Task: estimate the r²SCAN+D3(BJ) result for Zr$_{3}$SeTe$_{5}$ (space group P3m1, trigonal).
Answer: formation energy -1.14 eV per atom

Task: estimate the RPA@r²SCAN result for SnPd$_{2}$Cu (space group Fm$\bar{3}$m, cubic).
Answer: formation energy -0.49 eV per atom

Q: What does OFR2 give for VRh2Ir (space group P4/mmm)?
A: The formation energy is -0.44 eV per atom.

Task: estimate the hybrid DFT (HSE06) result for In$_{4}$BSb$_{5}$ (space group Imm2, orthorhombic) (remark: doubtful: it includes the strain energy of another functional's geometry).
Answer: formation energy 0.00 eV per atom

Task: estimate the hybrid DFT (HSE06) result for Zn$_{3}$CaSr$_{2}$ (space group P4/mmm, tetragonal) (remark: doubtful: it includes the strain energy of another functional's geometry).
Answer: formation energy -0.14 eV per atom

Q: What does hybrid DFT (HSE06) give for Al$_{4}$NbY (space group F$\bar{4}$3m, cubic)?
A: The formation energy is -0.45 eV per atom.

Task: estimate the DFT (r2SCAN) result for ordered In$_{0.5}$Ga$_{0.5}$P$_{0.5}$As$_{0.5}$ (space group Pmm2, orthorhombic).
Answer: formation energy -0.40 eV per atom

Task: estimate the optB88-vdW result for CrW$_{2}$Se$_{4}$Te$_{2}$ (space group P3m1, trigonal) (remark: not the ground state; doubtful).
Answer: formation energy -0.36 eV per atom

Q: What does PET-MAD-S 1.6 (machine-learned potential) give for Sc3ZrSn2 (space group P-4m2)?
A: The formation energy is -0.61 eV per atom.

Q: What does hybrid DFT (HSE06) give for CuIrHfSc (space group F$\bar{4}$3m, cubic)?
A: The formation energy is -0.73 eV per atom.

Task: estimate the DFT-LDA result for CdCu$_{2}$GeSe$_{2}$Te$_{2}$ (space group C2, monoclinic).
Answer: formation energy -0.11 eV per atom

Task: estimate the DFT (PBEsol) result for RuLaBN (space group P4/nmm, tetragonal).
Answer: formation energy -0.97 eV per atom

Q: What does SevenNet-l3i5 (machine-learned potential) give for ordered Cd$_{0.5}$Zn$_{0.5}$SiSbP (space group C2, monoclinic)?
A: The formation energy is -0.07 eV per atom.

Task: estimate the PET-OMAD-S+D3(BJ) (machine-learned potential) result for ZnYPS (space group R$\bar{3}$m, rhombohedral).
Answer: formation energy -1.24 eV per atom

Q: What does r²SCAN+SOC give for CdCa$_{2}$Si (space group Fm$\bar{3}$m, cubic)?
A: The formation energy is -0.40 eV per atom.

Task: estimate the PET-OMAD-S (machine-learned potential) result for In$_{5}$NP$_{4}$ (space group I$\bar{4}$, tetragonal).
Answer: formation energy -0.12 eV per atom

Task: estimate the DFT (r2SCAN) result for Ag$_{4}$PdY (space group F$\bar{4}$3m, cubic).
Answer: formation energy -0.23 eV per atom

Q: What does DFT (r2SCAN) give for NbLaSr$_{2}$O$_{6}$ (space group C2/m, monoclinic)?
A: The formation energy is -3.33 eV per atom.

Q: What does DFT (r2SCAN) give for CdKCsS$_{2}$ (space group P3m1, trigonal)?
A: The formation energy is -0.97 eV per atom.

Task: estimate the mBEEF result for TaTi4CN4 (space group P3m1) (remark: doubtful: it includes the strain energy of another functional's geometry).
Answer: formation energy -1.18 eV per atom

Task: estimate the AM05 result for Pd2Cu3 (space group C2/m).
Answer: formation energy -0.08 eV per atom

Q: What does hybrid DFT (HSE06) give for Ti3NbN2 (space group Imm2) (remark: doubtful: it includes the strain energy of another functional's geometry)?
A: The formation energy is -1.28 eV per atom.

Q: What does optB86b-vdW give for TiZrHfN$_{3}$ (space group P$\bar{6}$m2, hexagonal) (remark: doubtful: it includes the strain energy of another functional's geometry)?
A: The formation energy is -1.87 eV per atom.

Task: estimate the RPA@r²SCAN result for BaLiOH (space group P4/nmm, tetragonal).
Answer: formation energy -1.68 eV per atom